Calculated properties

r2SCAN+rVV10 run on Cl on S's site beside a vacancy of S across the layer in free-standing monolayer 2H-MoS2 (remark: such values missed their lab check) finished: (1+/0) defect level above the top of the valence band = 0.58 eV, (1+/0) defect level below the bottom of the conduction band = 1.19 eV, charge-state transition energy E(+1/0) on the absolute vacuum scale = -5.58 eV, (0/1-) defect level above the top of the valence band = 1.63 eV, (0/1-) defect level below the bottom of the conduction band = 0.14 eV, charge-state transition energy E(0/-1) on the absolute vacuum scale = -4.53 eV
HSE06 run on GaAl7N8 in Cm, interstitial Fe, an ordered alloy (remark: a lower state may be missing; less sure for a partly filled d or f shell; a charge may not be stable; the host's gap may be too narrow; this method missed its lab check) finished: (3+/2+) defect level above the top of the valence band = 0.23 eV, (3+/2+) defect level below the bottom of the conduction band = 5.00 eV, (0/2-) defect level above the top of the valence band = 5.19 eV, (0/2-) defect level below the bottom of the conduction band = 0.04 eV